When MgZn₂Te₃ [Cc, monoclinic] is calculated with r2SCAN+rVV10, the energy above the convex hull is 15 meV atom⁻¹, the E_coh is 2.80 eV atom⁻¹, the crystallographic density Dx is 4.99 g/cm3 and the formation energy E_f calculated with spin–orbit coupling (SOC) is -0.675 eV atom⁻¹. We ran r²SCAN on La₄Cu₄O₄SeS₃ [P4mm, tetragonal] and found that its energy above the convex hull is 1 meV atom⁻¹, its E_coh is 5.63 eV atom⁻¹ and its crystallographic density Dx is 6.32 g/cm3. Measurements on KCoO2 (P4/nmm) find a density of 3.65 g/cm³ (tetragonal, powder, directly measured, not X-ray density). We ran r2SCAN+U on KCoO2 [P4/nmm] and found that its energy above the convex hull is 0.0 meV atom⁻¹ and its crystallographic density Dx is 3.78 g/cm3. When Ba₃IrO₆ [P4/mnc, tetragonal] is calculated with r²SCAN, the energy above the convex hull is 17 meV atom⁻¹, the E_coh is 5.24 eV atom⁻¹, the crystallographic density Dx is 6.92 g/cm3 and the formation energy E_f calculated with spin–orbit coupling (SOC) is -2.217 eV atom⁻¹.